First-principles data

UPd4Sn in F-43m, cubic by DFT-r2SCAN → net spin moment 0.4 μB per atom
SrVCoP2 in I-4m2, tetragonal by MS-B86bl → net spin moment 0.4 μB per atom
Rh4NiCu5 in P3m1, trigonal by DFT-PBEsol → net spin moment 0.1 μB per atom
Cu2RhBr6 in R-3, rhombohedral by rVV10 → net spin moment 0.1 μB per atom
VCu8 in I4/mmm, tetragonal by DFT-PBEsol → net spin moment 0.3 μB per atom
TiCoAl in P-62m, hexagonal by PBEsol+SOC → net spin moment 0.0 μB per atom
YMn3Ga9 in C2/m, -1.5% uniaxial strain along [001] by DFT-PBEsol → net spin moment 0.4 μB per atom
Ni7Ge in Fm-3m, cubic by DFT-HSE06 → net spin moment 0.7 μB per atom
Mo3Cr2C2N3 in I4mm, tetragonal by DFT-HSE06 (remark: doubtful) → net spin moment 0.5 μB per atom
VSi4C4Sn in Cm, monoclinic, lattice fixed to that of PbSi4C4Sn by DFT-r2SCAN → net spin moment 0.1 μB per atom
KVS2O8 in C2/m, monoclinic by SCAN → net spin moment 0.2 μB per atom
Fe2Co7Pt3 in Cm, monoclinic, -3% equibiaxial strain in (001) by vdW-DF2 → net spin moment 1.5 μB per atom